Simulation summary

cubic Rh [Fm-3m], cadmium on the rhodium sublattice at the γus configuration for (111) slip by 1/6[11-2] by r²SCAN (remark: not checked against measurements) → segregation energy at the site closest to the fault plane (negative = bound) -0.203 eV, Δγ per 1% of sites (dilute random solution estimate) -9.1 mJ/m²
bare TiN(100), reaction PhSH → SH* + C6H5* (PhSH = benzenethiol), 1.16 nm² cell by r2SCAN+rVV10 → C–S separation at the saddle point for the bond that breaks 2.26 angstrom, lower limit on the imaginary-mode wavenumber at the TS 228 cm-1
near-interface Ge dangling bond (back bonds: 2 Ge, 1 O) in GeO2 on Ge(001), 0.9 Å into the Ge from interface 1, total charge 0, reaction: Ge-H + HF → Ge-F + H2 by r²SCAN (remark: one path at one site in one model; only H's modes are counted, with one too many at the saddle; not checked against measurements) → change in forward barrier height due to zero-point energy, for hydrogen -0.087 eV, ZPE(TS) − ZPE(initial state), D isotope -0.061 eV, zero-point vibrational energy correction to the reverse activation barrier, ordinary hydrogen (¹H) 0.027 eV, ZPE correction to the reverse activation energy (D) 0.019 eV, ΔE_ZPE (reaction, H) -0.113 eV, ZPE(final state) − ZPE(initial state), D isotope -0.080 eV
HfO2 in the tetragonal P42/nmc structure with Cr replacing 12.5% of the cations, charge-balanced by vacancies on 3.12% of the O sites, stress-free, one quasi-random Hf28Cr4O62 cell by GGA-PBEsol (remark: not checked against measurements; the tetragonal cell is distorted, and is tetragonal only on average; the gap is narrow, which makes responses unsure) → ε∞ (mean) 5.42